First-principles data

| Formula | Case | Theory | Remark | Result |
|---|---|---|---|---|
| WZ Al₀.₆₇Sc₀.₃₃N(0001) between (0001)-oriented ruthenium plates with no voltage across them | 8 cation planes thick, ordered alloy with zigzag chains of the rarer cation, hcp Ru strained to fit the film, abrupt single-domain model, with 1 N added for each outermost cation at its top interface, polarized away from the top interface, at the interface that the polarization points toward | r2SCAN+rVV10 | not checked against measurements | number of contacts from film Al to electrode Ru, normalized by interface area 15.7 per nm²; minimum distance between Al in the film and Ru in the electrode 2.59 Å; average length of interfacial contacts between Al atoms of the film and Ru atoms of the electrode 2.84 Å; number of contacts from film Sc to electrode Ru, normalized by interface area 14.5 per nm²; minimum distance between Sc in the film and Ru in the electrode 2.78 Å; average length of interfacial contacts between Sc atoms of the film and Ru atoms of the electrode 3.24 Å |
| a shorted capacitor of wurtzite Al0.67Sc0.33N (0001) between Pt(111) electrodes | 8 cation planes thick, ordered alloy with zigzag chains of the rarer cation, fcc Pt strained to fit the film, abrupt single-domain model, with Ru in place of the metal of the electrode's first plane at its top interface, polarized away from the top interface, at the interface that the polarization points away from | r2SCAN+rVV10 | not checked against measurements; an electrode reconstructed | number of contacts from film Al to electrode Ru, normalized by interface area 21.7 per nm²; minimum distance between Al in the film and Ru in the electrode 2.89 Å; average length of interfacial contacts between Al atoms of the film and Ru atoms of the electrode 3.07 Å |